* K2ZnF4 (space group I4/mmm): PBEsol calculated minimum direct band gap 5.715 eV
* SnLa3O3 (space group P-1), substitutional S on the O site (site 3 of 3), 1 in 12: optB88-vdW (remark: doubtful: it includes the strain energy of another functional's geometry) substitution energy 2.63 eV
* PbRa2TeO6 (space group Fm-3m), (110)-oriented surface, 6.2 Å film: PBEsol VBM depth below vacuum 5.18 eV
* Pd2AuBi (space group Fm-3m), (110) surface, 9.3 Å film: PET-OMat-S (machine-learned potential) surface energy per unit area 0.66 J/m²
* MoW4S6Te4 (space group Cm), 2D slab, 2 layers: HSE06+D3(BJ) calculated minimum direct band gap 1.315 eV, hole eff. mass (directional harmonic avg.) 1.941 m_e
* G-phase Al16Ni7Ti6, neutral Al vacancy (12-fold site), 29-atom cell: LDA D(E) averaged from about 0.4 eV below to about 0.4 eV above EF 0.495 states/eV per atom
* RhLiK2F6 (space group Fm-3m): HSE06 (remark: doubtful) hole eff. mass (directional harmonic avg.) 4.957 m_e
* Mg3Ir2ZnSi2 (space group P3m1), neutral Ir vacancy (site 2 of 2), 32-atom cell: HSE06 (remark: doubtful) D(E) averaged from about 0.4 eV below to about 0.4 eV above EF 0.144 states/eV per atom
* Co3CrMg2S8 (space group R-3m): PBEsol+SOC (remark: not the ground state) max. atomic spin moment ms 2.767 μB, maximum absolute m_orb over all atomic sites 0.020 μB
* CrTi2N3 (space group P-3m1): r2SCAN D(E) averaged from about 0.4 eV below to about 0.4 eV above EF 0.321 states/eV per atom, spin polarisation of the electronic states near the Fermi level -26.86 %, max. atomic spin moment ms 2.370 μB
* AcOCl (space group P4/nmm): r2SCAN E_f -3.54 eV/atom
* Sc5Si3 (space group P63/mcm), Y substituting for Sc (15-fold site), 1 in 30: PBEsol D(E) averaged from about 0.4 eV below to about 0.4 eV above EF 0.703 states/eV per atom
* CrCl3, 2D slab: AM05 VBM depth below vacuum 6.27 eV
* La4Sr (space group I4/mmm), (110)-oriented surface, 7.8 Å film: optB88-vdW workfunction 1.87 eV
* orthorhombic perovskite TiBaO3, substitutional Ce on the Ba site, 1 in 6: HISS (remark: doubtful: the moment doesn't fit the electron count, so bands are partly filled on this k-mesh) calculated largest energy gap near the Fermi level 3.683 eV, calculated energy gap between occupied and unoccupied states 0.000 eV, net spin magnetization integrated over the cell 0.750 μB, max. atomic spin moment ms 0.969 μB [measured: TiBaO3 (P4mm): band gap = 3.2 eV (undoped)]
* Li2TiO3 (space group C2/c), (010) surface, 12.8 Å film: WC VBM depth below vacuum 6.25 eV
* CuYF6 (space group R-3): r2SCAN a-axis length 5.185 angstrom, c lattice constant 14.19 angstrom
* Hf3ZnGa3 (space group C2/m): r2SCAN volume 17.7 Å3/atom
* Hg8Cd2Se3S5Te2 (space group C2): MS1 calculated energy band gap 0.00 eV
* Ga7P4Sb3 (space group Cm), neutral antisite Sb on the P sublattice (site 3 of 4), 42-atom cell, from the pure elements: HSE06 (remark: doubtful: it includes the strain energy of another functional's geometry) formation enthalpy 0.42 eV
* Cd3InAlO6 (space group R3m), neutral Cd vacancy (site 1 of 3), 33-atom cell: PBEsol net spin magnetization integrated over the cell 2 μB, max. atomic spin moment ms 0.419 μB
* Nb3ZrN4 (space group P-6m2), (11-20)-oriented surface, 6.0 Å film: r2SCAN+D3(BJ)-ATM+SOC D(E) averaged from about 0.2 eV below to about 0.2 eV above EF 0.608 states/eV per atom
* ordered PtS1.5Se0.5 (space group Cm): r2SCAN+D3(BJ)+SOC E_f -0.50 eV/atom
* Al2Mg6Ba (space group P4/mmm): LDA second-order elastic constant C33 53.52 GPa, second-order elastic constant C44 37.46 GPa, ν_VRH 0.239